Calculated properties

At the r²SCAN level, P on Hf's site in amorphous Hf41Si11N48 (mean over sites) (remark: not checked against measurements; a learned potential made the glass; some hops differ from the host atom's; only 1 site gave a value; sites were chosen for an easy hop of the host's atom) shows a solute–vacancy binding energy for an adjacent Hf vacancy (positive = attraction) of 0.13 eV and a vacancy-assisted diffusion activation energy measured from the Hf self-diffusion value (difference of migration barriers, less the binding to the vacancy) of 0.42 eV.